{"formula": "K2H2TeS", "sg": "Cm", "xc": "DFT-HSE06", "atomic volume [Å³/atom]": 26}